Calculations on the Ti₃Pb (0001) surface (space group No. 194) (slab thickness = 4.7 Å) with DFT-PBEsol yield a work function of 4.2 eV.